First-principles data

15R-SiC, neutral interstitial carbon (Cᵢ), C-rich case, periodic cell with 40 atoms / SevenNet-0 (machine-learned potential) / defect formation energy: 3.92 eV
NiPtCd2Al8 (P2/m), neutral Al vacancy (next to 3 Cd and 1 Pt), 24-atom cell, from the pure elements / LDA (remark: doubtful: it includes the strain energy of another functional's geometry) / defect formation energy: 0.86 eV
α-NaAlO₂ (R3̄m, #166), neutral vacancy on the oxygen sublattice (V_O), biaxial ε_∥ = +1.2%, (0001) plane in the ordered lattice's basis, cell size 28 atoms, μ_i at pure-element values / LAK (remark: doubtful: it includes the strain energy of another functional's geometry) / defect formation energy: 7.33 eV
GeSi₁₁ (Cm, #8), neutral vacancy on the silicon sublattice (V_Si) (site 9 of 11), Ge-rich case, periodic cell with 36 atoms / LDA (remark: doubtful: it includes the strain energy of another functional's geometry) / defect formation energy: 3.16 eV
Hf₂TiCN₂ (P3̄m1, #164), neutral vacancy on the nitrogen sublattice (V_N), 24-atom supercell, elemental reference states / PBEsol / defect formation energy: 3.21 eV
rock salt ScAs, neutral vacancy on the scandium sublattice (V_Sc), Sc-rich case, periodic cell with 32 atoms / PET-OMat-S (machine-learned potential) / defect formation energy: 4.98 eV
CsCl-type CoAl, neutral cobalt antisite on the aluminum site (Co_Al), Co-rich case, periodic cell with 32 atoms / PBE / defect formation energy: 0.75 eV
moncheite (PtTe₂), neutral interstitial oxygen (Oᵢ), Te-rich case, periodic cell with 27 atoms / r²SCAN+rVV10 (remark: doubtful: it includes the strain energy of another functional's geometry) / defect formation energy: -0.11 eV
perovskite-type RbNbO₃ (Amm2, #38), neutral vacancy on the oxygen sublattice (V_O) (next to 1 Nb), 30-atom supercell, elemental reference states / MACE-MPA-0 (machine-learned potential) / defect formation energy: 4.37 eV
Pb₂TiNbO₆ (P4/mmm, #123), neutral interstitial oxygen (Oᵢ), 30-atom supercell, elemental reference states / SevenNet-0 (machine-learned potential) / defect formation energy: -2.04 eV
TaWMo₂Se₈ (P6̄m2, #187), neutral vacancy on the molybdenum sublattice (V_Mo), 36-atom supercell, elemental reference states / PBE+D3(BJ) / defect formation energy: 5.48 eV
MoReS₂Te₂ (Imm2, #44), neutral vacancy on the molybdenum sublattice (V_Mo), 24-atom supercell, elemental reference states / TPSS (remark: doubtful: it includes the strain energy of another functional's geometry) / defect formation energy: 2.68 eV
IrPd₂NiGe₂ (P2₁/m, #11), neutral palladium antisite on the germanium site (Pd_Ge) (next to 3 Ir, 1 Ni and 5 Pd), 24-atom supercell, elemental reference states / PBE / defect formation energy: 2.11 eV
Hf2S2TeSe (P3m1), neutral S vacancy (site 4 of 4), 36-atom cell, from the pure elements / SevenNet-l3i5 (machine-learned potential) (remark: doubtful: it includes the strain energy of another functional's geometry) / defect formation energy: 3.33 eV
CoNiSi₄ (R3̄m, #166), neutral vacancy on the nickel sublattice (V_Ni), 24-atom supercell, elemental reference states / LDA (remark: doubtful: it includes the strain energy of another functional's geometry) / defect formation energy: 2.88 eV
HfTaC₂ (R3̄m, #166), neutral vacancy on the tantalum sublattice (V_Ta), 28-atom supercell, elemental reference states / MACE-MPA-0 (machine-learned potential) / defect formation energy: 5.83 eV